DFT results

Crystal; System; Functional; Remark; Result
gaseous In(vinyl); name: vinylindium; ωB97X-D3(BJ); -; "charge on the In atom from Hirshfeld population analysis (HPA) 0.30 e; Hirshfeld charge of the vinyl ligand -0.30 e"
gaseous InH2Br⁻; doublet, anion of: bromodihydridoindium; ωB97X-D3(BJ); -; "charge on the In atom from Hirshfeld population analysis (HPA) -0.08 e; Hirshfeld charge per H atom -0.22 e; charge on the Br atom from Hirshfeld population analysis (HPA) -0.49 e; Hirshfeld spin density on In 0.77; Hirshfeld ρs per H atom 0.08; Hirshfeld spin density on Br 0.07"
gaseous InMe2(OH2)⁻; singlet, in loosely held pieces, anion of: aquadimethylindium; ωB97X-D3(BJ); -; charge on the In atom from Hirshfeld population analysis (HPA) 0.00 e
gaseous InH⁺; doublet, cation of: indium monohydride; ωB97X-D3(BJ); -; "charge on the In atom from Hirshfeld population analysis (HPA) 0.96 e; charge on the H atom from Hirshfeld population analysis (HPA) 0.04 e; Hirshfeld spin density on In 0.61; Hirshfeld spin density on H 0.39"
gaseous InMe(PH3)⁻; doublet, anion of: methyl(phosphine)indium; ωB97X-D3(BJ); more diffuse functions might bind the anion more; "charge on the In atom from Hirshfeld population analysis (HPA) -0.53 e; q_Hirshfeld(CH₃) -0.43 e; q_Hirshfeld(PH3) -0.04 e; Hirshfeld spin density on In 0.80; methyl Hirshfeld spin population 0.06; spin population on the PH3 fragment from Hirshfeld analysis 0.14"
gaseous InCl2(NC4H8); name: dichloro(pyrrolidino)indium; ωB97X-D3(BJ); -; "charge on the In atom from Hirshfeld population analysis (HPA) 0.65 e; Hirshfeld charge per Cl atom -0.26 e; Hirshfeld charge on the pyrrolidino ligand -0.13 e"
gaseous InMe(Me-amd); name: (N,N'-dimethylacetamidinato)(methyl)indium; ωB97X-D3(BJ); -; "charge on the In atom from Hirshfeld population analysis (HPA) 0.36 e; q_Hirshfeld(CH₃) -0.18 e; Hirshfeld charge on the N,N'-dimethylacetamidinato ligand -0.18 e; Hirshfeld spin density on In 0.72; methyl Hirshfeld spin population 0.17; Hirshfeld spin population on the N,N'-dimethylacetamidinato ligand 0.10"
gaseous InCl(OMe)⁻; singlet, anion of: chloro(methoxo)indium; ωB97X-D3(BJ); -; "charge on the In atom from Hirshfeld population analysis (HPA) 0.04 e; charge on the Cl atom from Hirshfeld population analysis (HPA) -0.51 e; methoxy group Hirshfeld charge q(OMe) -0.53 e"
gaseous In(hfac)⁻; doublet, anion of: (hexafluoroacetylacetonato)indium; ωB97X-D3(BJ); -; "charge on the In atom from Hirshfeld population analysis (HPA) 0.20 e; Hirshfeld charge on the hexafluoroacetylacetonato ligand -1.2 e; Hirshfeld spin density on In 0.01; Hirshfeld spin population on the hexafluoroacetylacetonato ligand 0.99"
gaseous InCl2(Me-amd)⁺; doublet, cation of: dichloro(N,N'-dimethylacetamidinato)indium; ωB97X-D3(BJ); -; "charge on the In atom from Hirshfeld population analysis (HPA) 0.68 e; Hirshfeld charge per Cl atom -0.18 e; Hirshfeld charge on the N,N'-dimethylacetamidinato ligand 0.68 e; Hirshfeld spin density on In 0.01; Hirshfeld ρs per Cl atom 0.00; Hirshfeld spin population on the N,N'-dimethylacetamidinato ligand 0.99"
gaseous InMe2(NEt2)⁻; doublet, anion of: (diethylamido)dimethylindium; ωB97X-D3(BJ); -; "charge on the In atom from Hirshfeld population analysis (HPA) 0.17 e; net Hirshfeld charge of each methyl (CH3) ligand -0.34 e; Hirshfeld charge on the NEt2 ligand -0.49 e; Hirshfeld spin density on In 0.68; Hirshfeld spin on each CH₃ ligand 0.1; Hirshfeld ρ_spin(NEt2) 0.13"
gaseous InFI⁻; singlet, anion of: fluoroiodoindium; ωB97X-D3(BJ); -; "charge on the In atom from Hirshfeld population analysis (HPA) 0.02 e; charge on the F atom from Hirshfeld population analysis (HPA) -0.49 e; charge on the I atom from Hirshfeld population analysis (HPA) -0.53 e"